DFT results

| compound | space group | system | functional | remark | result |
|---|---|---|---|---|---|
| TiWN | Cm, monoclinic | (001) biaxial strain, ε = -0.75% | rev-vdW-DF2 | - | average DOS within approximately ±0.2 eV of the Fermi level 0.365 states/eV per atom |
| Ti2NbN3 | I4/mmm | +0.75% biaxial strain in the (001) plane | r²SCAN | - | cell length a 3.070 Å; c-axis length 12.84 Å; D_calc 6.327 g/cm³; average nearest-neighbor distance ⟨dNN⟩ 2.109 Å; d_min(Nb–first shell) 2.171 Å; longest Nb bond length in the first coordination shell 2.177 Å |
| PbSiF6 | R-3, rhombohedral | - | GGA-PBEsol | doubtful | hole conductivity effective mass (directional harmonic mean) 4.342 mₑ |
| Sr2TiOsS6 | I4/m, tetragonal | - | PW91 | - | ΔEf -1.30 eV/atom |
| HfTiVN3 | P3m1, trigonal | (10-10) biaxial strain, ε = -1.6% | GGA-PBEsol | - | V/N 9.5 Å3/atom |
| SnSi3O8 | Imm2 | - | GGA-PBE | - | V/N 9.2 Å3/atom |
| ordered CrSe0.5Te0.5 | Pmn21, orthorhombic | +1.6% uniaxial deformation along [100] | LDA | - | magnetization M 0.00 μ_B/atom |
| In2Ga3AlN6 | Cm | -3% biaxial strain in the (001) plane | SevenNet-l3i5 (machine-learned potential) | - | V/N 12.5 Å3/atom |
| TiTaAl6 | Cmmm, orthorhombic | (001) biaxial strain, ε = -1% | GGA-PBEsol | - | longest Ti bond length in the first coordination shell 2.843 Å; out-of-plane strain ε⊥ for the (001) orientation 0.250 % |
| Sr3Tc2O8 | R-3m, rhombohedral | - | PET-OMat-S (machine-learned potential) | - | stiffness matrix element C11 84.76 GPa; stiffness matrix element C12 53.58 GPa; stiffness matrix element C13 69.33 GPa; stiffness matrix element C33 183.6 GPa; stiffness matrix element C44 -21.45 GPa |
| ordered GeS0.5Se0.5 | - | 2D slab, +0.5% in-plane uniaxial strain perpendicular to the shortest lattice vector | GGA-PBEsol | - | strain energy per atom 0.053 meV per atom; uniaxial stress (tension positive) 0.083 N/m |
| NiMn6SnO12 | Cm, monoclinic | - | PBE+U | - | V/N 10.7 Å3/atom |